Computed values

compound  symmetry  system  theory  remark  result
HfTi2N  Cmmm, no. 65  point defect Si_{Ti}, 1 out of 18  HSE06 hybrid DFT  -  substitution energy 1.93 eV
La4AgZn3  P4/mmm, no. 123  point defect Mg_{Ag}, 1 out of 4  PET-MAD-S 1.6 (machine-learned potential)  -  substitution energy 0.36 eV
Cu2CdSnS4  Pmn21, no. 31  point defect P_{S} (site 1 of 3), 1 out of 16  SG4  doubtful: it includes the strain energy of another functional's geometry  substitution energy 1.16 eV
HfZr2Pd4As4  P1  neutral Zr interstitial, 33-atom cell  optB88-vdW  -  density of states within about 0.4 eV of the Fermi level 0.412 states/eV per atom